{"formula": "V4MnCoO12", "sg": "P1", "xc": "r²SCAN+U", "hole effective mass mh* at 22° from [100] [m₀]": 16, "mh* at 9° from [01−1] [m₀]": 29, "mh* at 12° from [1−1−1] [m₀]": 35}
{"formula": "Na2P3", "sg": "Fmmm", "xc": "r2SCAN", "effective hole mass parallel to a [m₀]": 0.42, "hole effective mass along [010] [m₀]": 0.50, "mh* (∥ c) [m₀]": 3.0}
{"formula": "NpMg2Rb3Se6", "sg": "C2/m", "xc": "r²SCAN+rVV10", "effective hole mass parallel to a [m₀]": 3.0, "hole effective mass along [010] [m₀]": 9.6}
{"formula": "Na3P3O6N3H3·H2O", "sg": "C2", "xc": "r2SCAN", "hole effective mass at 14° from the normal to the ab plane [m₀]": 12, "hole effective mass along [010] [m₀]": 24}